Calculated properties

BiInSn₄ [C2/m]; r2SCAN; indium 5s density of states at the Fermi energy per eV per indium atom 0.12; indium 5p density of states at the Fermi energy per eV per indium atom 0.29; tin 5s density of states at the Fermi energy per eV per tin atom 0.077; tin 5p density of states at the Fermi energy per eV per tin atom 0.39; bismuth 6s density of states at the Fermi energy per eV per bismuth atom 0.036; bismuth 6p density of states at the Fermi energy per eV per bismuth atom 0.55